Calculations on tricarbonyl(trimethylenemethane)ruthenium adsorbed on a full inhibitor layer of acetylacetone (enol) (bound by Hacac → C5H7O2* + H*; 2.6 per nm²), less one molecule per cell, on bare TiSi2(001) in the C54 phase (A = 1.57 nm² per cell) with transition-state theory on rev-vdW-DF2//r2SCAN+rVV10 (remark: not checked against measurements; the slab has a lower form; with estimated vibrations) yield a Arrhenius activation energy of molecular desorption (250 °C) of 1.45 eV, a log10 of the rate constant of molecular desorption in s⁻¹ (150 °C) of 2.0, a log10 of the rate constant of molecular desorption in s⁻¹ (250 °C) of 5.3 and a log10 of the rate constant of molecular desorption in s⁻¹ (350 °C) of 7.5. Calculations on MoCl5 adsorbed on a full inhibitor layer of benzenethiol (bound by PhSH + OH* → C6H5S* + H2O; 2.7 per nm²) on OH-terminated amorphous Al2O3 (7.2 OH nm⁻²) (A = 1.11 nm² per cell) with transition-state theory on rev-vdW-DF2//r2SCAN+rVV10 (remark: not checked against measurements; one patch of a glass that a learned potential made; the slab has a lower form; with estimated vibrations) yield a Arrhenius activation energy of molecular desorption (400 °C) of 1.39 eV, a log10 of the rate constant of molecular desorption in s⁻¹ (250 °C) of 6.0, a log10 of the rate constant of molecular desorption in s⁻¹ (400 °C) of 9.0 and a log10 of the rate constant of molecular desorption in s⁻¹ (550 °C) of 10.9. With transition-state theory on HSE06-D3(BJ)//r2SCAN+rVV10, we obtain for butanoic acid adsorbed on methylated amorphous SiO2 (a model of SiOCH), with 2.8 Si-CH3 and 1.4 OH per nm² (1.45 nm² cell) (remark: not checked against measurements; one patch of a glass that a learned potential made; the slab may have a lower form) a Arrhenius activation energy of molecular desorption (250 °C) of 0.89 eV, a log10 of the rate constant of molecular desorption in s⁻¹ (150 °C) of 7.3, a log10 of the rate constant of molecular desorption in s⁻¹ (250 °C) of 9.3, a log10 of the rate constant of molecular desorption in s⁻¹ (350 °C) of 10.7 and a log10 of the rate constant of molecular desorption in s⁻¹ (450 °C) of 11.7. Calculations on tetrakis(dimethylamido)hafnium adsorbed on a full inhibitor layer of trimethylamine (bound by NMe3 → C3H8N* + ½ H2; 3.2 per nm²) on clean Ru(0001) (A = 1.57 nm² per cell) with transition-state theory on optB88-vdW//r2SCAN+rVV10 (remark: not checked against measurements; with estimated vibrations) yield a Arrhenius activation energy of molecular desorption (250 °C) of 0.84 eV, a log10 of the rate constant of molecular desorption in s⁻¹ (150 °C) of 9.1, a log10 of the rate constant of molecular desorption in s⁻¹ (250 °C) of 11.0 and a log10 of the rate constant of molecular desorption in s⁻¹ (350 °C) of 12.3. Calculations on Mo(CO)6 adsorbed on a-Si3N4 with 4.3 NH2/nm² and 4.3 NH/nm² (A = 1.16 nm² per cell) with transition-state theory on r2SCAN+rVV10 (remark: not checked against measurements; one patch of a glass that a learned potential made; the slab has a lower form) yield a Arrhenius activation energy of molecular desorption (250 °C) of 0.44 eV, a log10 of the prefactor of molecular desorption in s⁻¹ (250 °C) of 16.8, a log10 of the rate constant of molecular desorption in s⁻¹ (150 °C) of 11.6 and a log10 of the rate constant of molecular desorption in s⁻¹ (250 °C) of 12.6. Calculations on (ethylcyclopentadienyl)(pyrrolyl)ruthenium adsorbed on native copper oxide modeled as Cu2O(100) with 5.6 bridging OH nm⁻² (A = 1.43 nm² per cell) with transition-state theory on HSE06-D3(BJ)//r2SCAN+rVV10 (remark: not checked against measurements) yield a Arrhenius activation energy of molecular desorption (250 °C) of 1.18 eV, a log10 of the rate constant of molecular desorption in s⁻¹ (150 °C) of 4.0, a log10 of the rate constant of molecular desorption in s⁻¹ (250 °C) of 6.7, a log10 of the rate constant of molecular desorption in s⁻¹ (350 °C) of 8.5 and a log10 of the rate constant of molecular desorption in s⁻¹ (450 °C) of 9.7. Calculations on isopropoxodimethylaluminium adsorbed on a full inhibitor layer of acetylacetone (enol) (bound by Hacac → C5H7O2* + ½ H2; 2.7 per nm²), less one molecule per cell, on clean W(110) (A = 1.48 nm² per cell) with transition-state theory on rev-vdW-DF2//r2SCAN+rVV10 (remark: not checked against measurements; with estimated vibrations) yield a Arrhenius activation energy of molecular desorption (250 °C) of 2.13 eV, a log10 of the rate constant of molecular desorption in s⁻¹ (150 °C) of -5.5, a log10 of the rate constant of molecular desorption in s⁻¹ (250 °C) of -0.6 and a log10 of the rate constant of molecular desorption in s⁻¹ (350 °C) of 2.7. Calculations on (diisopropylamino)silane adsorbed on a full inhibitor layer of aniline (bound by aniline → C6H6N* + ½ H2; 2.6 per nm²), less one molecule per cell, on clean Mo(110) (A = 1.54 nm² per cell) with transition-state theory on rev-vdW-DF2//r2SCAN+rVV10 (remark: not checked against measurements; with estimated vibrations) yield a Arrhenius activation energy of molecular desorption (250 °C) of 3.17 eV, a log10 of the rate constant of molecular desorption in s⁻¹ (150 °C) of -19.1, a log10 of the rate constant of molecular desorption in s⁻¹ (250 °C) of -11.8 and a log10 of the rate constant of molecular desorption in s⁻¹ (350 °C) of -7.0.